## S on the Ni site at the Σ11 (113)[1$\bar{1}$0] symmetric tilt grain boundary in fluorite NiSi$_2$, most stable site, one solute atom per 0.72 nm²
r2SCAN results
minimum S-Si distance from the solute: 2.12 Å
minimum S-Ni distance from the solute: 2.84 Å
net Bader charge of the S solute: -1.47 e
Voronoi volume of the S solute: 16.9 Å^3